Simulation summary

optB88-vdW run on Al2Ga4As5P (space group #8) (remark: doubtful: it includes the strain energy of another functional's geometry) finished: energy of mixing from Ga2AlP3 and Ga2AlAs3 in the Cmc21 structure = 8.420 meV/atom
optB88-vdW run on AlGa2As2P (space group #8) (remark: doubtful: it includes the strain energy of another functional's geometry) finished: energy of mixing from Ga2AlP3 and Ga2AlAs3 in the Cmc21 structure = 7.441 meV/atom